Task: estimate the RPBE//r2SCAN+rVV10 result for the etch step *IrF5 + *F → IrF6(g) (the Ir is an adatom, and takes F from the terrace) on Ir(111) with 8.8 F per nm² on its terrace (1.02 nm² cell) (remark: not checked against measurements).
Answer: reaction energy to the adsorbed product in its most stable configuration found -0.05 eV

Q: What does rev-vdW-DF2 give for cyclo[CCHCHCHCH]* + O* → cyclo[CCCHCHCH]* + OH* on Rh(100) (remark: not checked against measurements)?
A: The reaction energy at infinite separation of the adsorbed species is 0.07 eV.

Task: estimate the optB88-vdW//rev-vdW-DF2 result for the decomposition of chemisorbed or physisorbed HCHO to surface-bound CH₂ and O on Al/Ru-terminated RuAl(110) (remark: not checked against measurements).
Answer: reaction energy at infinite separation of the adsorbed species -0.81 eV

Task: estimate the r2SCAN+rVV10//rev-vdW-DF2 result for the reaction Al(N(CH3)2)(dmap)* → Al(N(CH3)2)* + dmap* on Al-terminated NiAl(100) (dmap: 1-dimethylamino-2-propoxide) (remark: this method puts whole depositions too far uphill).
Answer: reaction energy at infinite separation of the adsorbed species 0.03 eV

Q: What does RPBE//r2SCAN+rVV10 give for the etch step (*O)SiF3 + CF3(g) → *O• + SiF3(CF3)(g) (CF3• breaking the last Si-O back bond, from the Si side; once the site has reacted with 2 HF) on amorphous SiO₂ with 4.1 F/nm² (at a site where one Si atom starts bonded to F at 1.56, F at 1.57, F at 1.57, O at 1.60 Å, 1.45 nm² cell) (remark: not checked against measurements; one patch of a glass that a learned potential made; one site of one small amorphous model; other bonds change too; the surface is metastable, as it has a lower form)?
A: The energy of the separated products relative to the separated reactants is 2.04 eV, the ΔE_rxn (separated reactants → adsorbed products, before desorption) is 2.57 eV and the E_des of the gaseous product is -0.53 eV.

Q: What does optB88-vdW//rev-vdW-DF2 give for the reaction Zr(CH3O)* + H* → Zr* + CH3OH* on Al-terminated D023-ZrAl3(110) (remark: this method puts whole depositions too far uphill)?
A: The reaction energy at infinite separation of the adsorbed species is 1.85 eV.

Q: What does optB88-vdW//rev-vdW-DF2 give for the reaction AlH(CH3)2* → Al(CH3)2* + H* on Al/Cu-terminated η2-CuAl(001) (axes b < c < a) (remark: this method puts whole depositions too far uphill)?
A: The reaction energy at infinite separation of the adsorbed species is 0.20 eV.